Computed values

BaZnOSe in Cmcm, no. 63, on the lattice of BaZnOS
functional: HSE06
calculated direct band gap: 3.311 eV

Sn4S7O in P1, no. 1
functional: HISS
calculated direct band gap: 3.373 eV
directionally averaged hole effective mass (harmonic mean): 0.934 m_0

As4Se3Te3 in Cm, -2% biaxial strain in the (100) plane
functional: HSE06+D3(BJ)
calculated direct band gap: 0.867 eV

ZrSn2S4Se2 in Cm, no. 8, +0.75% biaxial strain in the (010) plane
functional: GLLB-SC
calculated direct band gap: 1.687 eV

YLuNbAsO8 in I-4m2, no. 119
functional: DD-RSH-CAM
calculated direct band gap: 7.620 eV

Al2PAs in P21/m, no. 11
functional: LDA
calculated direct band gap: 0.360 eV

InGa4AlSb6 (indium gallium aluminum antimonide) in P3m1, no. 156, -4.5% uniaxial strain along [11-20], other dimensions held
functional: HSE06
calculated direct band gap: 0.457 eV
total energy per atom referenced to zero strain: 20.43 meV atom⁻¹
longitudinal stress in uniaxial tension (+) or compression (−): -5.028 GPa

Zn4As2IBr in I-4
functional: r2SCAN
calculated direct band gap: 1.752 eV

Be4CdS5 in I-4m2
functional: mBJ
calculated direct band gap: 3.966 eV

SnGeSeTe in P4mm, no. 99, at 1.5 GPa
functional: r2SCAN
calculated direct band gap: 0.308 eV

In2Ga2Al3N7 (indium gallium aluminum nitride) in R3m, no. 160
functional: PBE0-1/3+SOC
calculated direct band gap: 3.034 eV

SiGe in R-3m, +1% biaxial strain in the (11-20) plane
functional: r2SCAN
calculated direct band gap: 0.929 eV

RbAuC2 (rubidium gold carbide) in P4/mmm, no. 123
functional: PBEsol+D3(BJ)
calculated direct band gap: 2.012 eV

BaSr3H4As4 in Imm2
functional: DD-r2SCANH+SOC
calculated direct band gap: 2.269 eV

BaAg2SnS4 (barium silver tin sulfide) in I222, no. 23
functional: evGW@r2SCAN
calculated direct band gap: 2.571 eV

Be3CdS3Se in R3m, on the lattice of Be3ZnS3Se
functional: BEEF-vdW
calculated direct band gap: 1.345 eV